PBE+SOC predicts that monoclinic TaTiGeSi<sub>3</sub> [#5] (external pressure of 6 GPa) has a mean density of states in a window of roughly ±0.2 eV centred on E<sub>F</sub> of 0.246 states/eV per atom.
DFT (LDA) predicts that W3Mo2 [Fmmm] (-2.4% biaxial strain in the (100) plane) has a mean density of states in a window of roughly ±0.2 eV centred on E<sub>F</sub> of 0.522 states/eV per atom.
WC gives InBP2 [P-4m2] (+1.5% biaxial strain in the (001) plane) a mean density of states in a window of roughly ±0.2 eV centred on E<sub>F</sub> of 0.067 states/eV per atom.
DFT-PBEsol gives tetragonal Nb<sub>2</sub>Ta<sub>2</sub>C<sub>3</sub> [#139] a mean density of states in a window of roughly ±0.2 eV centred on E<sub>F</sub> of 0.392 states/eV per atom.
DFT-PBEsol gives trigonal NbTaCN [#156] a mean density of states in a window of roughly ±0.2 eV centred on E<sub>F</sub> of 0.616 states/eV per atom, an average v<sub>F</sub> of 3.739 10⁵ m/s, a Hill-averaged shear modulus G<sub>H</sub> of 35.68 GPa, a Young's modulus (Voigt–Reuss–Hill average) of 101.7 GPa, a c<sub>11</sub> of 264.1 GPa and a c<sub>12</sub> of 172.0 GPa.
DFT-r2SCAN predicts that tetragonal Cr<sub>2</sub>LaKO<sub>6</sub> [#123] (external pressure of 8 GPa) has a mean density of states in a window of roughly ±0.2 eV centred on E<sub>F</sub> of 0.354 states/eV per atom, a spin polarisation in the vicinity of the Fermi level of 100 % and a largest on-site spin moment of 1.612 Bohr magnetons.
SCAN predicts that B2 PdTi [#221] has a mean density of states in a window of roughly ±0.2 eV centred on E<sub>F</sub> of 1.315 states/eV per atom and an average v<sub>F</sub> of 3.893 10⁵ m/s.
DFT-PBE predicts that tetragonal BiBa<sub>4</sub>Sb [#107] (-0.8% equibiaxial strain in (001)) has a mean density of states in a window of roughly ±0.2 eV centred on E<sub>F</sub> of 0.641 states/eV per atom, an E<sub>strained</sub> − E<sub>unstrained</sub> of 0.784 meV/atom and a direction-averaged in-plane stress σ<sub>ip</sub> (positive for tension) of -0.321 GPa.
rSCAN gives L12 TiPd3 [Pm-3m] (remark: doubtful) a mean density of states in a window of roughly ±0.2 eV centred on E<sub>F</sub> of 0.328 states/eV per atom and an average v<sub>F</sub> of 2.580 10⁵ m/s.
revPBE gives In3PSb2 [I4/mmm] (+1.6% uniaxial strain along [100], other dimensions held) a mean density of states in a window of roughly ±0.2 eV centred on E<sub>F</sub> of 0.602 states/eV per atom.
DFT (LDA) gives cubic Ir<sub>2</sub>Sr [#227] a mean density of states in a window of roughly ±0.2 eV centred on E<sub>F</sub> of 1.084 states/eV per atom.
SCAN gives orthorhombic TaVSi<sub>2</sub> [#25] a mean density of states in a window of roughly ±0.2 eV centred on E<sub>F</sub> of 0.491 states/eV per atom and an average v<sub>F</sub> of 4.568 10⁵ m/s.
LAK gives orthorhombic Ni<sub>3</sub>FeMn<sub>2</sub> [#47] a mean density of states in a window of roughly ±0.2 eV centred on E<sub>F</sub> of 0.466 states/eV per atom, a spin polarisation in the vicinity of the Fermi level of -50.06 % and a largest on-site spin moment of 3.671 Bohr magnetons.
vdW-DF-C09 predicts that FeNiP2Br2 [Pm] (at 9 GPa) has a mean density of states in a window of roughly ±0.2 eV centred on E<sub>F</sub> of 0.530 states/eV per atom.
DFT-r2SCAN predicts that hexagonal AlCuAg<sub>2</sub> [#187] (external pressure of 4 GPa) has a mean density of states in a window of roughly ±0.2 eV centred on E<sub>F</sub> of 0.196 states/eV per atom.
r2SCAN+D3(BJ) predicts that hexagonal CdSiN<sub>2</sub> [#187] (constrained to the ZnSiN<sub>2</sub> lattice) has a mean density of states in a window of roughly ±0.2 eV centred on E<sub>F</sub> of 0.340 states/eV per atom and an average v<sub>F</sub> of 5.746 10⁵ m/s.